| Compound | Symmetry | Method | Result |
|---|---|---|---|
| C$_{16}$H$_{8}$O$_{8}$Th | #15 | r2SCAN+rVV10 | average atomic basin volume of thorium from Bader analysis 16.8 Å3; average atomic basin volume of hydrogen from Bader analysis 6.3 Å3; average atomic basin volume of carbon from Bader analysis 9.9 Å3; average atomic basin volume of oxygen from Bader analysis 15.2 Å3 |
| CrRh3Ir2 | P21/m | DFT (r2SCAN) | average atomic basin volume of chromium from Bader analysis 9.2 Å3; average atomic basin volume of rhodium from Bader analysis 13.9 Å3; average atomic basin volume of iridium from Bader analysis 15.8 Å3 |
| Pr$_{3}$WO$_{9}$B | #173 | DFT (r2SCAN) | average atomic basin volume of praseodymium from Bader analysis 16.8 Å3; average atomic basin volume of tungsten from Bader analysis 9.0 Å3; average atomic basin volume of boron from Bader analysis 1.4 Å3; average atomic basin volume of oxygen from Bader analysis 13.9 Å3 |
| Co2ZnGe2 | Pmma | DFT (r2SCAN) | average atomic basin volume of cobalt from Bader analysis 11.3 Å3; average atomic basin volume of zinc from Bader analysis 12.0 Å3; average atomic basin volume of germanium from Bader analysis 15.5 Å3 |